Crystal; Symmetry; System; Functional; Magnetic moment on the Al atom [Bohr magnetons]; Relaxation volume [Å^3]; Minimum Al-B distance [Å]; Minimum Al-Hf distance [Å]
HfB2; P6/mmm; added Al atom, having taken the site of one B, which it pushed off; r2SCAN meta-GGA; 0; 24.1; 2.02; 2.60